Compound	Space group	Case	Method	Remark	Formation energy from the elements [eV atom⁻¹]
Sc4Te3Se3	-	sheet	PBEsol	doubtful: it includes the strain energy of another functional's geometry	-1.44
monoclinic AlB$_4$N$_3$P$_2$	Cm, No. 8	-	r2SCAN	doubtful: it includes the strain energy of another functional's geometry	-0.58
orthorhombic CoMgO$_2$	Pmn2$_1$, No. 31	-	PBEsol	not the ground state	-1.57
tetragonal Ni$_3$Pt$_4$Pd	P4mm, No. 99	-	r2SCAN	doubtful: it includes the strain energy of another functional's geometry	-0.07
Ta3WC4	Pm-3m	-	PBEsol	-	-0.47
orthorhombic In$_2$B$_2$PBi$_3$	Pmm2, No. 25	-	PET-MAD-S 1.6 (machine-learned potential)	doubtful: it relaxed to a cell whose proportions differ from the given one's by over 8%	0.38
orthorhombic AlPtCo$_2$	Pmmm, No. 47	-	PBEsol	-	-0.28
cubic AlInPt	F$\bar{4}$3m, No. 216	-	r2SCAN	-	-0.70
hexagonal Co$_6$MgGe$_6$	P6/mmm, No. 191	-	PBE	-	-0.22
HgZn3Se2Te2	P3m1	-	PET-OMAD-S (machine-learned potential)	-	-0.40
trigonal ordered In$_{0.75}$Ga$_{0.25}$S	P3m1, No. 156	-	PBE+D3(BJ)	-	-0.62
orthorhombic BiCuH$_4$	Cmmm, No. 65	-	PBE	-	0.51
trigonal SnCdPbH$_2$	P3m1, No. 156	-	PBE	doubtful: it includes the strain energy of another functional's geometry	0.30
hexagonal MoTiN$_2$	P$\bar{6}$, No. 174	-	TPSS	doubtful: it includes the strain energy of another functional's geometry	-0.94
orthorhombic Sn$_2$LiB$_4$	Amm2, No. 38	-	SevenNet-l3i5 (machine-learned potential)	doubtful: it includes the strain energy of another functional's geometry	0.44
rhombohedral MoTi$_4$N$_5$	R$\bar{3}$m, No. 166	-	MACE-MPA-0 (machine-learned potential)	-	-1.46
rhombohedral ordered NaTa$_{0.5}$Nb$_{0.5}$O$_3$	R3, No. 146	-	RPBE	-	-2.52
trigonal ordered PtS$_{0.75}$Se$_{1.25}$	P3m1, No. 156	ordered P3m1 structure with 25% unlike-atom pairs	optB88-vdW	doubtful: it includes the strain energy of another functional's geometry	-0.40
trigonal AlGaNAs	P3m1, No. 156	-	MACE-MPA-0 (machine-learned potential)	-	-0.38
trigonal GaSc$_2$N$_3$	P$\bar{3}$m1, No. 164	-	PBE	-	-1.25
trigonal Al$_2$InP$_2$As	P3m1, No. 156	-	LAK	-	-0.57
tetragonal Ga$_2$Mn$_6$CN	P4/mmm, No. 123	-	rSCAN	doubtful: it includes the strain energy of another functional's geometry	-0.21
trigonal ordered Ga$_{0.5}$Al$_{0.5}$As$_{0.5}$Sb$_{0.5}$	P3m1, No. 156	-	rSCAN	-	-0.32
trigonal TiSi$_3$C$_4$	P3m1, No. 156	-	rSCAN	doubtful: it includes the strain energy of another functional's geometry	-0.25
rhombohedral Ag$_4$NaAs$_2$	R$\bar{3}$m, No. 166	-	SevenNet-0 (machine-learned potential)	-	-0.10
CuAl2O2S2	Imma	-	PBE	doubtful: it includes the strain energy of another functional's geometry	-1.41
rhombohedral AgZr	R$\bar{3}$m, No. 166	-	r2SCAN	-	0.13
MgZn2O3	P3m1	-	r2SCAN	-	-2.07
monoclinic ordered Pb$_3$CdS$_{1.5}$Se$_{2.5}$	Pm, No. 6	-	PBEsol	-	-0.51
Ga2Al3As4Sb	R3m	-	SevenNet-0 (machine-learned potential)	-	-0.38
monoclinic Al$_8$ZrCa	C2/m, No. 12	-	PBEsol	-	-0.13
trigonal B$_2$NSb	P3m1, No. 156	-	PBEsol	-	0.71